Simulation summary

crystal	case	theory	remark	result
Ni(Me-amd) adsorbed on Ni-terminated δ-Ni2Si(100) (axes b < a < c)	Me-amd: N,N'-dimethylacetamidinate	rev-vdW-DF2	-	net Bader charge of the adsorbate -0.36 e; ΔΦ (after minus before adsorption) at one adsorbate per 1.05 nm² -1.13 eV; top harmonic vibrational frequency of the adsorbed species 3055 cm⁻¹
a regular Ga-O bond near the interface of amorphous HfO2 on amorphous InGa3Zn2O8	1.6 Å into the amorphous InGa3Zn2O8 from interface 2, total charge 0, reaction: among the atoms of Ga-O + H2, a step that breaks Ga-O, In-O, In-O, Hf-O, Hf-H and H-H and forms In-H, O-Hf and O-H	HSE06 + transition-state theory with a kT/h prefactor	one path at one site in one model; a more direct path may be much lower; the products have a lower arrangement; not checked against measurements	zero-point-corrected log10 of the reverse reaction rate in s⁻¹ at 125 °C 10.9; zero-point-corrected log10 of the reverse reaction rate in s⁻¹ at 400 °C 11.9